Computed values

According to r²SCAN, a dilute Sb solute in TiNbN2 in P4/mmm has an enthalpy of solution of Sb substituting for N of 6.88 eV, an E_sol(Sb_N) at the solubility limit of 7.12 eV and a change in supercell volume on replacing one nitrogen atom with antimony of 20.8 Å³.